Simulation summary

r²SCAN on HSE06 geometries gives a substitutional manganese impurity at the gallium site in ZB GaAs (charge 0, spin 2, about C3v symmetry, nucleus: As with 3 Ga at 2.43 to 2.44 Å and 1 Mn at 2.52 Å, 2.52 Å from the atom with the most spin) (remark: rough, as it's sensitive to the k-mesh; the isotropic part lacks core polarization; in a test radical the isotropic part was over 25% off the all-electron value) an isotropic ⁷⁵As hyperfine coupling a of 1.68 MHz and an axial ⁷⁵As hyperfine coupling b (A∥ = a + 2b) of -11.6 MHz.